Simulation summary

Within mBEEF, a neutral N-on-P antisite defect in V$_{4}$CP$_{2}$N (space group P-3m1, No. 164) (32-atom cell) is found to have a DOS near E$_{F}$ (about ±0.4 eV) of 0.588 states/eV per atom.
BaNi2Cu3 (space group Cmcm) was studied in vdW-DF-cx, where its DOS near E$_{F}$ (about ±0.4 eV) equals 0.767 states/eV per atom.